Simulation summary

At the SG4 level, Cu2CdHfSe4 in No. 1 (remark: doubtful: the gap is so narrow that the bands may be inverted) shows a CBM effective mass of 0.31 m₀.

At the PBEsol level, Ca4Zr3TiO12 in No. 123 (pressurized to 2 GPa) shows a CBM effective mass of 0.68 m₀.

Measurements on unstrained Si (phase not stated) find an electron mass of 0.19 m_e (light electrons (smaller of two masses)). According to GFN1-xTB (tight binding), 2H-Si ([11-20], [0001] shear strain component = +1.5%) (remark: doubtful) has a CBM effective mass of 0.34 m₀.

At the PBEsol level, Cs4SnO4 in No. 12 shows a CBM effective mass of 0.41 m₀.

According to PBEsol, SrCaZr2O6 in No. 123 has a CBM effective mass of 0.49 m₀.

According to PBEsol, CdSnBr6 in P-3 has a CBM effective mass of 0.67 m₀.

At the LDA level, AsOF in No. 4 shows a CBM effective mass of 0.96 m₀.

According to PBEsol, MgSiS3 in C2/c has a CBM effective mass of 0.43 m₀.

When unstrained ZnSe (zincblende, F-43m) is measured, the electron mass is 0.14 m_e. According to LDA, 2H-ZnSe (uniaxial strain ∥ [11-20]: +1.5%) has a CBM effective mass of 0.09 m₀.

At the rVV10 level, C6H4S4 in No. 14 (pressurized to 3 GPa) (remark: doubtful) shows a CBM effective mass of 1.20 m₀.

At the r2SCAN+D3(BJ) level, SeOF2 in No. 29 shows a CBM effective mass of 0.99 m₀.

At the LDA+U level, GeO2 in No. 194 shows a CBM effective mass of 0.33 m₀.

According to TASK, ZnAl3AsSe4 in No. 1 (remark: doubtful) has a CBM effective mass of 0.39 m₀.

At the PBEsol level, calcite-type FeBO3 (uniaxial strain ∥ [0001]: -1%) (remark: doubtful) shows a CBM effective mass of 1.72 m₀.

According to PBEsol, Cs4Sn2Cl4IBr3 in No. 38 has a CBM effective mass of 0.24 m₀.

According to AM05, Cs2Ba2PAs in P4mm has a CBM effective mass of 0.29 m₀.

According to PBEsol, ZnGeS3 in R-3 (remark: doubtful: it relaxed to a cell whose proportions differ from the given one's by over 8%) has a CBM effective mass of 0.12 m₀.

According to HSE06, KTlI2 in No. 166 (pressurized to 8 GPa) has a CBM effective mass of 0.69 m₀.

According to r²SCAN, ordered TlBr0.8I0.2 in No. 12 (remark: doubtful) has a CBM effective mass of 0.33 m₀.

At the r2SCAN+D3(BJ) level, CI2OS in No. 14 (remark: doubtful) shows a CBM effective mass of 0.78 m₀.

According to PBEsol, LiYbO2 in No. 141 has a CBM effective mass of 0.44 m₀.

At the r2SCAN+D4 level, ordered Mg0.8Zn0.2S in No. 166 shows a CBM effective mass of 0.38 m₀.

According to r2SCAN+rVV10, C3H6N8O6 in No. 2 (pressurized to 2 GPa) has a CBM effective mass of 5.70 m₀.

According to LDA, LiVSe2 in No. 160 ((0001) biaxial strain, ε = +1.5%) has a CBM effective mass of 1.05 m₀.

According to r2SCAN+D3(BJ), C3H5NTe2 in No. 2 (pressurized to 1 GPa) has a CBM effective mass of 1.05 m₀.

Measurements on CdS (phase not stated) find an electron mass of 0.204 m_e (300 K, zincblende and wurtzite not distinguished). At the PBEsol level, CdS in No. 156 shows a CBM effective mass of 0.11 m₀.

According to PBEsol, RbGaHf2O6 in No. 123 ((110) biaxial strain, ε = +3%) has a CBM effective mass of 0.44 m₀.

According to rev-vdW-DF2, Sr2Pb4O4BrCl3 in No. 1 ((001) biaxial strain, ε = -2%) has a CBM effective mass of 0.55 m₀.

According to HSEsol+SOC, CsScH2P2O8 in P21/c (+4.5% uniaxial strain along [100]) has a CBM effective mass of 1.01 m₀.

At the HSE06 level, MgCdS2 in P3m1 (on the lattice of MgZnS2) shows a CBM effective mass of 0.23 m₀.

According to LDA+U, Cs3SbO4 in No. 44 has a CBM effective mass of 0.39 m₀.

According to LDA, SrAl2SnO6 in No. 155 has a CBM effective mass of 0.28 m₀.